At the r²SCAN level, ZrTaRu2 in P4/mmm shows a ρ of 11.92 g/cm³, a formation energy ΔEcp relative to the most competing phases of 45 meV per atom, an E_coh per atom of 7.07 eV per atom and an electronic DOS g(EF) of 0.70 per eV per atom.

According to r2SCAN+rVV10, KIrS2 in R-3m has a ρ of 6.24 g/cm³, a formation energy ΔEcp relative to the most competing phases of -63 meV per atom and an E_coh per atom of 4.55 eV per atom.

At the r²SCAN level, rorisite (CaClF) in P4/nmm shows a ρ of 3.06 g/cm³, a formation energy ΔEcp relative to the most competing phases of -28 meV per atom and an E_coh per atom of 4.94 eV per atom.

According to r²SCAN, Mn6Ni16As7 in Fm-3m has a ρ of 8.33 g/cm³, a formation energy ΔEcp relative to the most competing phases of 4 meV per atom, an E_coh per atom of 4.23 eV per atom and an electronic DOS g(EF) of 0.42 per eV per atom.

According to r2SCAN+rVV10, La3NiAu3 in R3 (no spin) has a ρ of 10.43 g/cm³, an E_coh per atom of 4.82 eV per atom and an electronic DOS g(EF) of 0.796 per eV per atom.

At the r2SCAN+rVV10 level, Sr8Sb4OF2 in I4/mmm shows a ρ of 4.31 g/cm³, a formation energy ΔEcp relative to the most competing phases of 137 meV per atom and an E_coh per atom of 4.09 eV per atom.

At the r2SCAN+rVV10 level, AlTa2Se6 in C2/m shows a ρ of 6.86 g/cm³, a formation energy ΔEcp relative to the most competing phases of 53 meV per atom, an E_coh per atom of 4.93 eV per atom and an electronic DOS g(EF) of 0.33 per eV per atom.

At the r²SCAN level, Ca3AgSn3 in C2/m shows a ρ of 4.95 g/cm³, a formation energy ΔEcp relative to the most competing phases of -2 meV per atom, an E_coh per atom of 3.36 eV per atom and an electronic DOS g(EF) of 0.24 per eV per atom.

At the r²SCAN level, La3Sn7 in Cmmm shows a ρ of 7.18 g/cm³, a formation energy ΔEcp relative to the most competing phases of 1 meV per atom, an E_coh per atom of 4.13 eV per atom and an electronic DOS g(EF) of 0.45 per eV per atom.

At the r²SCAN level, Zr6N5 in C2/m shows a ρ of 7.06 g/cm³, a formation energy ΔEcp relative to the most competing phases of -1 meV per atom, an E_coh per atom of 7.07 eV per atom and an electronic DOS g(EF) of 0.38 per eV per atom.

According to r²SCAN, CoNi2 in Immm has a ρ of 9.24 g/cm³, a formation energy ΔEcp relative to the most competing phases of 6 meV per atom, an E_coh per atom of 4.69 eV per atom and an electronic DOS g(EF) of 0.75 per eV per atom.

According to r2SCAN+U, Cu3Co3Te2O12 in R-3 has a ρ of 6.14 g/cm³ and a formation energy ΔEcp relative to the most competing phases of -6 meV per atom.

According to r2SCAN+D4, laitakarite (Bi4Se3) in R-3m has a ρ of 8.22 g/cm³, a formation energy ΔEcp relative to the most competing phases of 6 meV per atom and an electronic DOS g(EF) of 0.05 per eV per atom.

At the r²SCAN level, NiCu7 in Fm-3m shows a ρ of 9.24 g/cm³, a formation energy ΔEcp relative to the most competing phases of 5 meV per atom and an electronic DOS g(EF) of 0.30 per eV per atom.

At the r²SCAN level, Sr2HfO4 in Pbam shows a ρ of 6.68 g/cm³, a formation energy ΔEcp relative to the most competing phases of 47 meV per atom and an E_coh per atom of 6.46 eV per atom.

At the r²SCAN level, beryllium monoxide in F-43m shows a ρ of 3.04 g/cm³, a formation energy ΔEcp relative to the most competing phases of 7 meV per atom and an E_coh per atom of 6.29 eV per atom. As measured, BeO (P63mc) has a cohesive energy of 1172 kJ/mol (heats of formation). As measured, BeO (wurtzite, P63mc) has a density of 3.01 g/cm³ (X-ray density).

At the r2SCAN+U level, Lu2NiMnO6 in P21/c shows a ρ of 8.83 g/cm³ and a formation energy ΔEcp relative to the most competing phases of -13 meV per atom.

At the r2SCAN+rVV10 level, Ti2Zn3Al3 in Pmmm shows a ρ of 5.23 g/cm³, a formation energy ΔEcp relative to the most competing phases of -6 meV per atom, an E_coh per atom of 3.66 eV per atom and an electronic DOS g(EF) of 0.35 per eV per atom.

At the r²SCAN level, MgZn2S3 in Cc shows a ρ of 3.38 g/cm³, a formation energy ΔEcp relative to the most competing phases of 20 meV per atom and an E_coh per atom of 3.45 eV per atom.

At the r²SCAN level, Sc5Ni2 in C2/c shows a ρ of 4.03 g/cm³, a formation energy ΔEcp relative to the most competing phases of 10 meV per atom, an E_coh per atom of 4.48 eV per atom and an electronic DOS g(EF) of 1.21 per eV per atom.

According to r2SCAN+rVV10, HgZnSeS in R3m has a ρ of 6.55 g/cm³, a formation energy ΔEcp relative to the most competing phases of 84 meV per atom and an E_coh per atom of 2.58 eV per atom.

At the r2SCAN+rVV10 level, half-Heusler TiNiSn in F-43m shows a ρ of 7.34 g/cm³, a formation energy ΔEcp relative to the most competing phases of -135 meV per atom and an E_coh per atom of 5.03 eV per atom. As measured, TiNiSn (F-43m) has a density of 7.14 g/cm³ (AgAsMg type, powder, X-ray density).

At the r²SCAN level, LaMn2Si2 in I4/mmm shows a ρ of 5.48 g/cm³, a formation energy ΔEcp relative to the most competing phases of -79 meV per atom, an E_coh per atom of 4.58 eV per atom and an electronic DOS g(EF) of 0.58 per eV per atom.

According to r²SCAN, α-B in R-3m has a ρ of 2.48 g/cm³, a formation energy ΔEcp relative to the most competing phases of 0 meV per atom and an E_coh per atom of 6.19 eV per atom. When B (rhombohedral, R-3m) is measured, the cohesive energy is 5.81 eV per atom. When B (β-rhombohedral, R-3m) is measured, the density is 2.34 g/cm³ (grown with N2, under 0.2 wt% N).